## InGaZnO4 (amorphous, low density, 4.75 g/cm³), In atom (bonded to 6 O at 2.06 to 2.36 Å), defect-free, quenched sample 3
HSE06 on r2SCAN geometries results
remark: such values missed their lab check, which had only other elements; a learned potential made the glass
¹¹⁵In quadrupolar coupling constant C_Q: -213 MHz